Calculated properties

zinc telluride (F-43m, No. 216), point defect Mo_Zn
functional: r2SCAN+rVV10 with HSE06 band edges
remark: spin-orbit coupling matters here, and is left out; less sure for a partly filled d or f shell
(1+/2+) level relative to the valence band maximum: 0.40 eV
(1+/2+) level's depth below the conduction band minimum: 1.93 eV

α-quartz silicon(IV) oxide (P3221, No. 154), S_O-F_i, in its lowest form at each charge
functional: r2SCAN
remark: not checked against measurements
(1−/0) level relative to the valence band maximum: 2.87 eV
rate of change with pressure of E_T − E_V for the (0/-1) level: 3 meV/GPa
rate of change with pressure of E_C − E_T for the (0/-1) level: 90 meV/GPa

hexagonal lanthanum(III) oxide, point defect Ba_La
functional: r2SCAN with HSE06 band edges
remark: r2SCAN misplaces the host's 4f levels; the host's gap may be too narrow; the carriers probably lie mostly on the host's atoms; this method missed its lab check
(1−/1+) level relative to the valence band maximum: 0.96 eV
(1−/1+) level's depth below the conduction band minimum: 4.33 eV

cubic boron monoarsenide, point defect Ge_B, net spin 0 μB at charge +1 and 1 μB at charge 0
functional: r2SCAN
remark: one charge would lose its carrier to a band; this method missed its lab check
(0/1+) level relative to the valence band maximum: 1.39 eV
(0/1+) level's depth below the conduction band minimum: -0.01 eV

4H-carborundum, Mg_Si-Mg_Si, on the hexagonal site of Si and the quasi-cubic site of Si, net spin 2 μB at charge 0 and 3 μB at charge -1, in a metastable form at charge -1
functional: DD-r2SCAN
remark: the spin is unsure; may be a broken-symmetry spin state
(1−/0) level relative to the valence band maximum: 0.90 eV
(1−/0) level's depth below the conduction band minimum: 2.60 eV

amorphous MgAl2O4 with one added Mo atom, mean over cells' lowest sites
functional: DD-PBE0 on r2SCAN geometries
remark: not checked against measurements; a learned potential made the glass
(3+/4+) level relative to the valence band maximum: 3.19 eV
(2+/3+) level relative to the valence band maximum: 4.36 eV
(1+/2+) level relative to the valence band maximum: 4.67 eV
(0/1+) level relative to the valence band maximum: 5.61 eV

Nb on In's site in free-standing monolayer InSe
functional: dielectric-dependent range-separated hybrid r2SCAN
remark: such values missed their lab check
(0/1+) level relative to the valence band maximum: 1.11 eV
(0/1+) level's depth below the conduction band minimum: 2.07 eV
absolute (+1/0) transition level (vacuum level = 0): -5.84 eV
(1−/0) level relative to the valence band maximum: 2.91 eV
(1−/0) level's depth below the conduction band minimum: 0.27 eV
absolute (0/-1) transition level (vacuum level = 0): -4.04 eV

hafnium zirconate (Pc, No. 7), La_Zr-V_O, on the O site with 1 Hf + 2 Zr neighbours at a mean 2.11 Å, net spin 1 μB at charge +2 and 0 μB at charge +1
functional: DD-r2SCAN
remark: the host itself traps this carrier about as well
(1+/2+) level relative to the valence band maximum: 0.79 eV
(1+/2+) level's depth below the conduction band minimum: 5.55 eV

wurtzite aluminium nitride, B_Al-V_N, net spin 1 μB at charge +2 and 0 μB at charge +1
functional: DD-r2SCAN
(1+/2+) level relative to the valence band maximum: 2.03 eV
(1+/2+) level's depth below the conduction band minimum: 4.62 eV

P on S's site in free-standing monolayer MoS2 (2H) under 2% biaxial compression
functional: r2SCAN+rVV10 + spin-orbit coupling
remark: such values missed their lab check
(1−/0) level relative to the valence band maximum: 0.46 eV
(1−/0) level's depth below the conduction band minimum: 1.46 eV
absolute (0/-1) transition level (vacuum level = 0): -5.57 eV

o-hafnium dioxide (Pca21, No. 29), point defect N_O, on the O site with 3 Hf neighbours at a mean 2.10 Å, net spin 0 μB at charge +1 and 1 μB at charge 0
functional: DD-r2SCAN
(0/1+) level relative to the valence band maximum: 1.94 eV
(0/1+) level's depth below the conduction band minimum: 4.93 eV

zircon (ZrSiO4), point defect Au_i
functional: DD-RSH-CAM
remark: a lower state may be missing; spin-orbit coupling matters here, and is left out; the carriers may be the host's own; less sure for a partly filled d or f shell; this method missed its lab check
(2+/3+) level relative to the valence band maximum: 2.09 eV
(2+/3+) level's depth below the conduction band minimum: 5.91 eV
(1+/2+) level relative to the valence band maximum: 2.62 eV
(1+/2+) level's depth below the conduction band minimum: 5.38 eV